Formula & Symmetry & Case & Functional & Remark & Result \\
\hline
bare α-Al2O3(0001) & - & Cl atom (bonded to Ta, and to Al of the surface; one of 3 alike) of intact adsorbed TaCl5, coverage 0.73 per nm² & r2SCAN ΔSCF on r2SCAN+rVV10 geometries & its lab check passed, but had no case like this & Cl 2p3/2 core-electron binding energy (CEBE) from the adsorbate-free substrate's vacuum level on a scale anchored to one measured line 204.76 eV \\
NbO2 (niobium dioxide) & #88 & - & rev-vdW-DF2 & not checked against measurements & formation free energy at 200 °C including harmonic vibrational contributions, with solid Nb and O2 gas at 1 bar as reference states -2.392 eV atom⁻¹; formation free energy at 300 °C including harmonic vibrational contributions, with solid Nb and O2 gas at 1 bar as reference states -2.330 eV atom⁻¹; formation free energy at 400 °C including harmonic vibrational contributions, with solid Nb and O2 gas at 1 bar as reference states -2.268 eV atom⁻¹ \\
reactant-complex minimum along the gas-phase reaction coordinate for Ru(C6H6) + C6H5OH → RuH(OC6H5)(C6H6) & - & triplet; second reactant: a molecular model of a phenolic hydroxyl; surface modeled: an oxidised carbon mask, or a resist & PBE0-D3(BJ)//ωB97X-D3(BJ) (ωB97X-V for some structures) & not checked against measurements & enthalpy change from the free reactants at 298 K -115.9 kJ/mol \\
am-HfO2 with a surface OH concentration of 6.7 per nm² & - & surface Hf atom (bonded to 6 O, and to N of the adsorbate; 3.8 Å below the adsorbate-free surface's top heavy atom) beside intact adsorbed benzotriazole, areal coverage of 0.84 per square nanometer & r2SCAN ΔSCF on r2SCAN+rVV10 geometries & its lab check passed, but had no case like this; one small patch, and a learned potential made the glass; its calibration, in a metal, may not carry over; less sure for a transition metal in a compound & Hf 4f7/2 core-electron binding energy (CEBE) from the adsorbate-free substrate's vacuum level on a scale anchored to one measured line 20.27 eV \\
HCl adsorbed on 4H-SiC(000-1), with one H on each top C atom & - & coverage 1.02 per nm², intact & r2SCAN+rVV10 & - & E_def(surface) 0.01 eV; adsorbate distortion energy 0.00 eV; interaction energy of the deformed adsorbate and surface -0.18 eV; ΔE_c,nl on adsorption (nonlocal dispersion term) -0.10 eV; ΔZPE_ads 0.03 eV; highest harmonic ν̃ of the adsorbate 2875 cm-1 \\
β-Si3N4(0001) with surface densities of 6.0 nm⁻² for NH2 and 6.0 nm⁻² for NH & - & loss peak (mostly the antisymmetric N-H stretch of weakly hydrogen-bonded NH2 bonded to Hf and Si) in the infrared difference spectrum (after less before, reacting groups only, field normal to the surface, 20 cm-1 line width) of the step N-HfCl3* + NH3 → N-HfCl2(NH2)* + HCl (earlier: HfCl4 binds at N-H and loses Cl as HCl), simulation cell of 1.5 nm² & r2SCAN+rVV10 & such values missed their lab check in r2SCAN+rVV10; the product may have lower forms & harmonic frequency 3557 cm-1 \\
aqueous cleavage of the Ga-N bond of Ga(OH)2(H2O)-NHGa(OH)2(H2O) (a cluster model of GaN) by NH2OH (by its O) & - & 1 M etchant, 3 more waters treated explicitly, bond from the metal to the incoming group forms first & PBE0-D3(BJ)/SMD//B3LYP-D4 & this method missed its lab check; the change with temperature is unreliable; the metal has fewer neighbors than in many solids, so may react far more easily than its film; the metal may hold too few waters; ωB97M-V's barriers on metals are below measured ones; forms with a further bridge, which can be much lower, were left out & lg(k/s⁻¹) per bond from Eyring theory at 80 °C and c(etchant) = 1 mol/L 3.0 \\
Si2N2O (disilicon dinitride oxide) & #36 & hydrogen at an interstitial site neighboring boron at the silicon position (H_i–B_Si), charge -1, spin 1/2, about C1 symmetry, nucleus: Si with 1 O at 1.64 Å and 3 N at 1.71 to 1.74 Å, 2.82 Å from the atom with the most spin & r2SCAN on HSE06 geometries & this charge is never the stable one; the isotropic part lacks core polarization & isotropic hyperfine constant a(²⁹Si) -2.73 MHz; ²⁹Si anisotropic HFCC A_aniso (A∥ = A_iso + 2A_aniso) -0.49 MHz \\
oxygen vacancy (V_O) in amorphous indium gallium zinc oxide with In:Ga:Zn = 2:1:1 & - & structure 5, 171 atoms per cell & HSE06 + transition-state theory with r2SCAN prefactors & a learned potential made the glass; not checked against measurements & log10 of the effective defect diffusivity in cm²/s at 100 °C, Fermi level at the conduction band minimum, including trapping at charge 0 -23.0; log10 of the effective defect diffusivity in cm²/s at 200 °C, Fermi level at the conduction band minimum, including trapping at charge 0 -18.3; log10 of the effective defect diffusivity in cm²/s at 300 °C, Fermi level at the conduction band minimum, including trapping at charge 0 -15.3; log10 of the effective defect diffusivity in cm²/s at 400 °C, Fermi level at the conduction band minimum, including trapping at charge 0 -13.2 \\
gas-phase reaction HCl + Si(OSiH3)3 → H + SiCl(OSiH3)3 & - & second reactant: a molecular model of an E′ centre, which is a threefold Si with an unpaired electron; surface modeled: silica & r2SCAN-D4//ωB97X-D3(BJ) & not checked against measurements & ΔH‡(298 K) relative to separated reactants on the doublet surface 16.0 kJ/mol \\
the gas-phase dissociative electron attachment e⁻ + HfFCl3 → HfFCl2 + Cl⁻ & - & - & CCSD(T)//ωB97X-D3(BJ) & not checked against measurements & thermodynamic threshold energy at 0 K 1.70 eV \\
amorphous InGaZnO4 (cooled at 270 K/ps) & - & In atom (bonded to 6 O at 2.13 to 2.24 Å), defect-free, quenched sample 4 & r2SCAN with semicore states & such values missed their lab check, which had only other elements; a learned potential made the glass & ¹¹⁵In NQCC (C_Q) -157 MHz \\
wurtzite aluminum nitride & - & nitrogen vacancy defect neighboring silicon at the aluminum position (Vac_N–Si_Al), most favourable atomic arrangement for each defect charge & HSE06 & not checked against measurements & formation energy relative to the unstrained crystal at -1.5% hydrostatic volume strain, defect charge 0 -50 meV; formation energy relative to the unstrained crystal at +1.5% hydrostatic volume strain, defect charge 0 38 meV; formation enthalpy change of the defect in charge state 0 with -2% equibiaxial strain in the (001) plane -599 meV; formation enthalpy change of the defect in charge state 0 with +2% equibiaxial strain in the (001) plane 484 meV; change in defect formation energy at -1% strain under uniaxial stress along [100] for charge state 0, most favorable orientation -100 meV; change in defect formation energy at +1% strain under uniaxial stress along [100] for charge state 0, most favorable orientation 92 meV \\
In-Ga-Zn oxide (amorphous, 1:1:4 metal atomic ratio) & - & Zn atom (bonded to 5 O; to 6 O without the defect; 3.30 Å from the defect) at an O vacancy (charge +2; the missing O was bonded to 1 In and 3 Zn; nearest metals Zn at 2.0 Å, Zn at 2.3 Å, In at 2.4 Å, Zn at 2.6 Å and Zn at 3.3 Å) & r2SCAN & such values missed their lab check; a learned potential made the glass & electric quadrupole interaction constant C_Q(⁶⁷Zn) 16.7 MHz; asymmetry parameter of the nuclear quadrupole interaction 0.64 \\
Ge dangling bond with mixed back-bonding (two Si, one Ge) near SiO2-covered relaxed Si0.75Ge0.25(001) & - & 0.9 Å into the Si0.75Ge0.25 from interface 1, total charge +1, reaction: Ge-H + H on an anion → bare Ge + H2 & HISS & one path at one site in one model; the same calculation in HSE06 missed its lab check & activation energy for the reverse reaction, E_a,r 0.47 eV \\
H-transfer step from adsorbed SiHCl2 to the Ru(0001) surface, SiHCl2* → SiCl2* + H* & - & - & r2SCAN+rVV10//rev-vdW-DF2 & the same calculation in rev-vdW-DF2 missed its lab check & activation energy from the adsorbed reactant 0.01 eV \\
the reaction CHCCH* → CHC* + CH* on Si-terminated PtSi(011) (axes b < a < c) & - & - & rev-vdW-DF2 & not checked against measurements; the surface itself rearranges & ΔE_rxn (species adsorbed separately) 1.72 eV \\
planar-constrained hexagonal h-AlN with 16.7% of the cations replaced by Mg and 8.33% by V & - & unstressed, disorder represented by a single Al36Mg8V4N48 quasirandom cell & r2SCAN+rVV10 & not checked against measurements & energy relative to the wurtzite phase 137.0 meV per formula unit \\
(111) surface of iridium with 25% of its fcc hollows occupied by oxygen in a 2×2 superstructure & - & C atom (in C14H17Ru; bonded to 3 C and Ru; one of 2 alike) of the adsorbed product of the step Ru(EtCp)2 → C14H17Ru* + H* (Ru(EtCp)2 dissociates at a C-H bond of an ethyl's CH3), areal coverage of 0.98 per square nanometer & RPBE ΔSCF on r2SCAN+rVV10 geometries & not checked against measurements; the product may have lower forms & core-level C 1s binding-energy shift (relative to C bonded to 3 C and Ru in gaseous Ru(EtCp)2, after adding the adsorbate-free surface's work function) -0.33 eV \\
bcc Mo(110)/CsCl-type OsSi(110) interface & - & bottom layer named first, 11:6 surface-cell coincidence, residual strain ≤ 1.4%, close-packed rows at 9° to those of the preceding crystal & LAK + Landauer transport & the same calculation in r2SCAN missed its lab check on sharp joins of pure metals; an idealized interface & AR 3.64 fΩ m²; mean electron reflection probability for incidence from the lower Mo 83.6 %; average electron reflection probability on incidence from the upper OsSi 53.5 %; area-normalized Landauer conductance 0.1884 ×10¹⁵ S/m² \\
Ir substituted at the Ni position in non-crystalline Ni55W45 & - & average over sites & PBEsol on r2SCAN geometries & not checked against measurements; a learned potential made the glass; sites were chosen for an easy hop of the host's atom & attractive interaction energy with a neighbouring Ni vacancy (negative if repulsive) 0.06 eV; energy barrier for hopping into an adjacent Ni vacancy 0.91 eV \\
gaseous Ta(OH) & - & name: hydroxotantalum & ωB97X-D3(BJ) & - & R_Ta–O 1.826 angstrom \\
the gas-phase dissociative electron attachment e⁻ + Mo(NtBu)(NMe2)2 → Mo(NMe2)2⁻ + NtBu & - & - & r2SCAN-D4//ωB97X-D3(BJ) & not checked against measurements; the double hybrid and the other functionals disagree; a ground state's spin is unsure & thermodynamic threshold energy at 0 K 4.18 eV \\
isolated neutral Co–Y atom pair & - & lowest-lying state found, measured from the free-atom dissociation limit & scalar-relativistic LDA & not checked against measurements & interaction potential at an internuclear distance of 0.25 Å 10680.5 eV; interaction potential at an internuclear distance of 0.3 Å 6996.9 eV; interaction potential at an internuclear distance of 0.35 Å 4642.3 eV; interaction potential at an internuclear distance of 0.4 Å 3224.2 eV; interaction potential at an internuclear distance of 0.45 Å 2310.7 eV; interaction potential at an internuclear distance of 0.5 Å 1682.3 eV \\
Gd-doped tetragonal (P42/nmc) ZrO2 with Gd on 6.25% of cation sites and compensating vacancies on 1.56% of O sites & - & film constrained in plane to the (001) net of the polar phase, biaxially strained by 0%, own lowest-energy orientation, alloy modeled by one Zr30Gd2O63 SQS & r2SCAN+rVV10 & - & cell volume normalized per cation site 34.23 Å3; mean in-plane stress (tensile positive) 2.1 GPa \\
bond scission in SiH3N(CH3)2* yielding SiH2N(CH3)2* + H* on Si-terminated HfSi(210) (axes chosen so that b < c < a) & - & - & RPBE//rev-vdW-DF2 & not checked against measurements & ΔE_rxn (species adsorbed separately) -0.15 eV \\
Mg:Hf0.5Zr0.5O2 in the antipolar Pbca phase, 3.12 cation% Mg, with compensating V_O on 1.56% of O sites & - & film constrained in plane to the (001) net of the polar phase, biaxially strained by +2%, own lowest-energy orientation, alloy modeled by one Zr16Hf15MgO63 SQS & r2SCAN+rVV10 & not checked against measurements & energy referenced to the polar Pca21 film -23.7 meV per formula unit \\
gas-phase reaction GaCl2(NMe2) → GaCl2 + NMe2 & - & - & a collision-limit estimate on PBE0-D3(BJ) & not checked against measurements & upper-bound log10 k(p→∞) at 200 °C, with k in s⁻¹ -12.7; upper-bound log10 k(p→∞) at 300 °C, with k in s⁻¹ -7.1; upper-bound log10 k(p→∞) at 400 °C, with k in s⁻¹ -3.1 \\
polar orthorhombic ZrO2 (space group 29) with cation-site Be at 3.12% and compensating O vacancies on 1.56% of the O sublattice & - & (001)-oriented film at 0% biaxial strain, single Zr31BeO63 special quasirandom structure & PBEsol & not checked against measurements & calculated band-gap energy (counting any defect levels) 3.66 eV \\
exchange reaction Co(CH2CHCH2)(CO)3(g) + AlH3(g) → CoH(CO)3(g) + AlH2(CH2CHCH2)(g) & - & - & PW6B95-D3(BJ)//ωB97X-D3(BJ) & not checked against measurements; the saddle lies below the separated products & enthalpy barrier at 298 K with respect to the free reactants on the singlet potential energy surface 26.5 kJ/mol \\
amorphous SiO2 film surface with an areal OH density of 4.1/nm² & - & reaction benzotriazole → C6H4N3* + H* (by N-H scission, opening one of the surface's Si-O bonds), 1.45 nm² slab cell, gas phase at 10 Pa & transition-state theory on optB88-vdW//r2SCAN+rVV10 & r2SCAN+rVV10 missed its lab check on sticking probabilities; one patch of a glass that a learned potential made; the product can fall back, so it assumes a further step that takes 1 s; the slab has a lower form; with estimated vibrations & lg(r_net / s⁻¹) per site, competing pathways excluded, T = 150 °C -12.0; lg(r_net / s⁻¹) per site, competing pathways excluded, T = 250 °C -9.9; lg(r_net / s⁻¹) per site, competing pathways excluded, T = 350 °C -10.1; lg(r_net / s⁻¹) per site, competing pathways excluded, T = 450 °C -10.8 \\
aqueous [Co(C2H6O2)(H2O)4]²⁺ & - & octahedral, quartet, ligand bound by 2 alcohol OH, protonated at coordinated alcohol O ×2; ligand, in any protonation state: ethylene glycol & ωB97M-V/SMD//B3LYP-D4 with no outer waters & - & IAO charge on Co 1.43 e; intrinsic atomic orbital charge on the ethylene glycol ligand 0.18 e; IAO charge per coordinated H2O (avg.) 0.09 e; q_IAO(most positive H) 0.437 e; electron spin population at the cobalt centre 2.80 \\